Simulation summary

r²SCAN+rVV10 gives the band of the bend of OH bonded to Hf and Si (one mode per cell) at the reacting site before the step O-HfCl3* + Me2NNH2 → O-HfCl2(NHNMe2)* + HCl (earlier: HfCl4 binds at O-H and loses Cl as HCl) on alpha-cristobalite SiO2 (101) surface carrying 4.9 × 10¹⁴ single silanols/cm² (1.6 nm² cell) (remark: not checked against measurements) an infrared intensity (per cell, field normal to the surface) of 140 km/mol.